compound & space group & case & lab value & theory & remark & static dielectric constant \\
\hline
Cd$_5$S$_2$Te$_3$ & I$\bar{4}$m2, No. 119 & - & - & DFT (r2SCAN) & doubtful & 10.5 \\
triclinic AgAlSnTeS3 & P1 & - & - & DFT (PBEsol) & doubtful & 11.6 \\
ZnSc$_2$O$_4$ & R3m, No. 160 & - & - & DFT (r2SCAN) & - & 19.4 \\
MgAsPN$_4$ & Cc, No. 9 & - & - & DFT (PBEsol) & - & 9.9 \\
Al$_2$Ga$_2$PAs$_3$ & Fmm2, No. 42 & -0.75% biaxial strain parallel to (001) & - & r2SCAN+D4 & - & 11.2 \\
Mg$_4$Rb$_2$KCsP$_4$ & I4mm, No. 107 & - & - & DFT (r2SCAN) & - & 10.3 \\
ScCuCl$_4$ & I$\bar{4}$, No. 82 & - & - & DFT (r2SCAN) & - & 5.1 \\
Ba2CdH6 & P-3m1 & - & - & DFT (r2SCAN) & - & 18.2 \\
yttrium monoaluminate perovskite & - & uniaxially strained by -1.2% along [100] & unstrained YAlO3 (Pnma): static permittivity = 15.7 (at 10 GHz) & DFT (r2SCAN) & - & 16.9 \\
SrPbSO6 & P312 & - & - & DFT (r2SCAN) & - & 14.6 \\
Zn$_4$Cd$_2$SeS$_5$ & P1, No. 1 & - & - & DFT (PBEsol) & - & 9.6 \\
rocksalt lead monotelluride & Fm$\bar{3}$m, No. 225 & - & static permittivity = 412 & DFT-LDA & doubtful & 154.5 \\
Rb2CaThS4 & P2/m & - & - & DFT (r2SCAN) & - & 10.2 \\
Mg6SSe2Te3 & Pm & +2.4% biaxial strain in the (100) plane & - & DFT (r2SCAN) & - & 7.4 \\
PdV$_2$BaO$_8$ & P$\bar{3}$, No. 147 & - & - & DFT (PBEsol) & - & 12.7 \\
CdNa$_2$Br$_4$ & Cmmm, No. 65 & - & - & PBEsol+D3(BJ) & - & 6.2 \\
TiAg$_2$Rb$_2$Se$_4$ & C222, No. 21 & - & - & DFT (PBEsol) & - & 10.1 \\
RbCs$_3$N$_6$Br$_2$ & P4, No. 75 & - & - & DFT (r2SCAN) & - & 6.4 \\
Rb2CdF2Cl2 & I4/mmm & at 1.5 GPa & - & DFT (r2SCAN) & - & 5.7 \\
Cs$_2$Ca$_2$AsBi & P4mm, No. 99 & - & - & DFT (PBEsol) & doubtful & 12.5 \\
TlKI$_2$ & R3m, No. 160 & +4.5% [11$\bar{2}$0] uniaxial strain, lateral dimensions fixed & - & DFT (PBEsol) & - & 11.2 \\
Zn2BiSbO6 & R-3 & - & - & PBEsol+U+D3(BJ) & - & 44.8 \\
ScInRb$_2$S$_4$ & P2/m, No. 10 & - & - & DFT (PBEsol) & - & 14.8 \\
Al$_5$In$_2$P$_3$As$_4$ & R3m, No. 160 & - & - & DFT (PBEsol) & - & 12.0 \\